A neutral sulfur vacancy in Pt2SSe3 (space group Cm) (36-atom cell) was studied in PBE+D3(BJ), where its density of states within about 0.4 eV of the Fermi level equals 0.282 states/eV per atom. Within r²SCAN, a neutral tin-on-lead antisite defect (next to 4 S and 2 Se) in Sn4Pb2S3Se3 (space group Pm) (24-atom cell, from the pure elements) (remark: doubtful: it includes the strain energy of another functional's geometry) is found to have a defect formation energy of 0.49 eV. The (1 0 0) surface of rutile SnO2 (12.1 Å film) was studied in PBE, where its electron affinity equals 6.62 eV. As measured, SnO2 (P42/mnm) has an electron affinity of 4.8 eV. Within r²SCAN, a neutral silicon vacancy (next to 1 Ge, 3 Mo, 2 Nb and 4 Si) in Mo2Nb2Ge3Si5 (space group Amm2) (36-atom cell) is found to have a density of states within about 0.4 eV of the Fermi level of 0.382 states/eV per atom.